Computed values

Task: estimate the WC result for tetragonal ZrTi₂N₃ (space group P4/nmm, No. 129).
Answer: density of states within about 0.4 eV of the Fermi energy 0.402 states/eV per atom

Task: estimate the DFT (r2SCAN) result for Sc2HfTe4 (space group Cmmm).
Answer: mean atomic volume 28 Å3/atom

Task: estimate the DFT (r2SCAN) result for CsCl-type KH (space group Pm3̄m, No. 221) ((001) biaxial strain, ε∥ = +2.4%, ε⊥ = 0) (remark: without LO-TO splitting).
Answer: maximum zone-center phonon frequency (no LO-TO splitting) 394 cm-1

Q: What does AM05 give for cubic LiAgS (space group F4̄3m, No. 216)?
A: The incompressibility is 58 GPa.

Q: What does r2SCAN+SOC give for Ca2SrI6 (space group P-62m)?
A: The formation energy from the elements is -1.9 eV/atom.

Task: estimate the BEEF-vdW result for monoclinic Cd₃In₂GaBi₃S₃ (space group Cm, No. 8) (cell parameters taken from Cd₃In₂GaSb₃S₃).
Answer: density of states within about 0.4 eV of the Fermi energy 0.085 states/eV per atom

Task: estimate the DFT (PBEsol) result for monoclinic Zn₃Al (space group C2/m, No. 12) (-2% (010) biaxial strain) (remark: doubtful: the k-mesh, or the interpolation on it, may be too coarse).
Answer: elastic strain energy 4.236 meV/atom and ⟨σ∥⟩ (tension positive) -1.705 GPa

Q: What does AM05 give for tetragonal SrMgZn (space group P4/nmm, No. 129)?
A: The mean atomic volume is 28 Å3/atom.

Task: estimate the DFT (r2SCAN) result for orthorhombic Mn₅As (space group Cmmm, No. 65) (remark: doubtful: it relaxed to a cell whose proportions differ from the given one's by over 8%).
Answer: magnetization M 3.2 Bohr magnetons per atom

Q: What does PBE0+SOC give for orthorhombic CsCuSe (space group Cmcm, No. 63) (+2.4% [100] uniaxial strain)?
A: The frequency of the lowest Γ-point optical mode (negative values denote imaginary frequencies) is 21.84 cm-1.

Q: What does DFT (r2SCAN) give for cubic Sr₆ZrO₈ (space group Fm3̄m, No. 225) (+1.5% [111] uniaxial strain)?
A: The εs is 14.

Q: What does hybrid DFT (HSE06) give for full-Heusler Co₂FeSi (+0.75% (001) biaxial strain)?
A: The mean atomic volume is 11 Å3/atom.